Compound; Symmetry; Case; Method; out-of-plane strain ε⊥ for the (110) orientation [%]
Ca2Ni2O5; P4/mmm; +1.2% biaxial strain in the (110) plane; r2SCAN; -0.663
Hg2MgSTe2; I-4m2; +1% isotropic strain within the (110) plane; HSE06; -1.377
D022 TaPd3; I4/mmm; +0.5% biaxial strain in the (110) plane; r2SCAN; -0.383
Ta3B2; P4/mbm; -1.5% isotropic strain within the (110) plane; r2SCAN; 0.999
HfVSb; I4/mmm; -0.5% isotropic strain within the (110) plane; r2SCAN; 0.250
Ti5Co4Al; P4/mmm; -2% isotropic strain within the (110) plane; PBEsol; 2.132
Rh8Ge; I4/mmm; +1.5% isotropic strain within the (110) plane; r2SCAN; -2.029
Ni5GeSi; P4/mmm; +1% isotropic strain within the (110) plane; r2SCAN; -0.852
ZrPd2Cu; I4/mmm; -1.5% isotropic strain within the (110) plane; r2SCAN; 1.217
TiWMn; I4mm; -1% biaxial strain in the (110) plane; r2SCAN; 0.887
La2Ni4CuSi3; P-4m2; -1.5% biaxial strain in the (110) plane; r2SCAN; 2.224
CeCoSb2; P4/nmm; +1.6% isotropic strain within the (110) plane; PBEsol; -0.766